DFT results

[PBEsol] FeGa₃ (iron trigallide) in P4₂/mnm, (100) face, 15.4 Å film (remark: doubtful): γ_surf = 2.05 J m⁻²
[PBEsol] PbTiNb₂Sr₄O₁₂ in P4/mmm: density = 5.912 g/cm3, mean NN distance = 2.132 angstrom, a = 5.787 angstrom, c lattice constant = 8.248 angstrom, average distance from Ti to its 6 nearest neighbors = 1.958 angstrom, average distance from Pb to its 6 nearest neighbors = 2.231 angstrom
[r2SCAN+D3(BJ)] ZrSiTe (zirconium silicon telluride) in P4/nmm, 2D slab, 2 layers: mean NN distance = 2.777 angstrom, geometric thickness (center to center of the outermost atoms) = 16.91 angstrom, average spacing between adjacent layers = 9.882 angstrom
[PET-OMat-S (machine-learned potential)] GaAl5N6 in R3, neutral Ga-on-Al antisite (site 3 of 3), 48-atom cell, from the pure elements: E_form = 1.94 eV